## Ag2SiTe3 (Cm)
r2SCAN meta-GGA results
unit-cell edge length a: 7.800 angstrom
b-axis lattice constant: 13.26 angstrom
lattice parameter c: 7.612 angstrom
mass per unit volume: 5.620 g cm⁻³
⟨dNN⟩: 2.599 angstrom
angle β between the conventional lattice vectors a and c: 109.8 degrees

## Mg4ZnCdO6 (C2), under uniaxial strain of +2% in the [010] direction
HSE12 results
computed Eg^dir: 4.496 eV

## LuCuO2 (R-3m), under uniaxial strain of -0.8% in the [1-100] direction
AM05 results
computed band gap: 2.3 eV

## BaSrZnLaTe4 (P2/m)
DFT (PBEsol) results
E_f: -1.2 eV/atom

## MgTaO3 (Cmcm)
SevenNet-0 (machine-learned potential) results
remark: without LO-TO splitting
highest-frequency Γ mode without LO–TO splitting: 835 cm^-1

## YMn3Ga9 (C2/m)
r2SCAN meta-GGA results
magnetic moment per atom: 0.7 μB/atom

## Fe8Ag (I4/mmm), biaxial ε∥ = -1.2%, (001) plane
DFT (PBEsol) results
average volume per atom: 12 Å³/atom

## BaPt3Cu2 (P6/mmm), under uniaxial strain of +2.4% in the [0001] direction
DFT-LDA results
average volume per atom: 17 Å³/atom